{"formula": "CaBi4O9", "sg": "P2/c", "xc": "DFT-r2SCAN", "electronic permittivity": 5.87, "ionic permittivity": 19.6, "refractive index": 2.42, "birefringence": 0.111, "reflectance below the gap": 0.173, "electronic polarisability [Å³ per formula unit]": 30.4}
{"formula": "trigonal RbAl(SeO4)2", "sg": "P-3m1", "xc": "DFT-r2SCAN", "remark": "has imaginary modes", "electronic permittivity": 2.49, "refractive index": 1.58, "birefringence": 0.041, "reflectance below the gap": 0.050, "electronic polarisability [Å³ per formula unit]": 15.1, "highest polar longitudinal frequency [cm-1]": 1038}
{"formula": "monoclinic BiTeO4", "sg": "C2", "xc": "DFT-HSE06", "electronic permittivity": 5.02, "refractive index": 2.24, "birefringence": 0.150, "reflectance below the gap": 0.147, "electronic polarisability [Å³ per formula unit]": 11.5}
{"formula": "AgInMo2O8", "sg": "P-3m1", "xc": "DFT-r2SCAN", "remark": "has imaginary modes", "electronic permittivity": 3.49, "refractive index": 1.87, "birefringence": 0.128, "reflectance below the gap": 0.092, "electronic polarisability [Å³ per formula unit]": 20.8, "highest polar longitudinal frequency [cm-1]": 984}
{"formula": "triclinic Sr2CoIrO6", "sg": "P-1", "xc": "r2SCAN+U and HSE06", "electronic permittivity": 6.64, "ionic permittivity": 13.0, "refractive index": 2.58, "birefringence": 0.205, "reflectance below the gap": 0.194, "electronic polarisability [Å³ per formula unit]": 19.2}
{"formula": "hexagonal Hg3AsS4Br", "sg": "P6_3mc", "xc": "DFT-r2SCAN", "electronic permittivity": 6.56, "ionic permittivity": 9.21, "refractive index": 2.56, "birefringence": 0.531, "reflectance below the gap": 0.192, "electronic polarisability [Å³ per formula unit]": 36.4}
{"formula": "double perovskite tricalcium tellurate", "xc": "DFT-r2SCAN", "electronic permittivity": 3.43, "ionic permittivity": 10.3, "refractive index": 1.85, "birefringence": 0.021, "reflectance below the gap": 0.089, "electronic polarisability [Å³ per formula unit]": 13.9}
{"formula": "monoclinic BaCoN3", "sg": "C2/m", "xc": "r2SCAN and HSE06", "electronic permittivity": 5.79, "ionic permittivity": 5.03, "refractive index": 2.41, "birefringence": 1.249, "reflectance below the gap": 0.170, "electronic polarisability [Å³ per formula unit]": 13.8}
{"formula": "orthorhombic LiCaN", "sg": "Pnma", "xc": "DFT-r2SCAN", "electronic permittivity": 5.28, "ionic permittivity": 6.83, "refractive index": 2.30, "birefringence": 0.073, "reflectance below the gap": 0.155, "electronic polarisability [Å³ per formula unit]": 5.95}
{"formula": "monoclinic YS2 (yttrium disulfide)", "sg": "P2_1/c", "xc": "DFT-HSE06", "electronic permittivity": 7.92, "refractive index": 2.81, "birefringence": 0.405, "reflectance below the gap": 0.226, "electronic polarisability [Å³ per formula unit]": 10.1}
{"formula": "monoclinic NH4Ni(HCO2)Cl2", "sg": "C2/c", "xc": "DFT-HSE06", "electronic permittivity": 2.77, "refractive index": 1.66, "birefringence": 0.170, "reflectance below the gap": 0.062, "electronic polarisability [Å³ per formula unit]": 12.0}
{"formula": "tetragonal BaZrSeS2", "sg": "P4/mmm", "xc": "DFT-HSE06", "electronic permittivity": 8.39, "refractive index": 2.90, "birefringence": 0.013, "reflectance below the gap": 0.237, "electronic polarisability [Å³ per formula unit]": 22.4}
{"formula": "orthorhombic La3InO6", "sg": "Cmc2_1", "xc": "DFT-HSE06", "electronic permittivity": 3.93, "refractive index": 1.98, "birefringence": 0.056, "reflectance below the gap": 0.109, "electronic polarisability [Å³ per formula unit]": 19.4}
{"formula": "monoclinic Hg2SO4 (mercurous sulphate)", "sg": "P2/c", "xc": "r2SCAN and r2SCAN+rVV10", "electronic permittivity": 3.86, "ionic permittivity": 7.48, "refractive index": 1.97, "birefringence": 0.382, "reflectance below the gap": 0.106, "electronic polarisability [Å³ per formula unit]": 13.4, "experimental value": "refractive index 2.21 (at 589 nm, greatest principal value)"}
{"formula": "monoclinic CuZnF5", "sg": "P2_1/c", "xc": "DFT-HSE06", "electronic permittivity": 3.21, "refractive index": 1.79, "birefringence": 0.060, "reflectance below the gap": 0.080, "electronic polarisability [Å³ per formula unit]": 8.16}
{"formula": "kesterite Ag2ZnGeS4", "xc": "DFT-HSE06", "electronic permittivity": 5.87, "refractive index": 2.42, "birefringence": 0.051, "reflectance below the gap": 0.173, "electronic polarisability [Å³ per formula unit]": 25.4}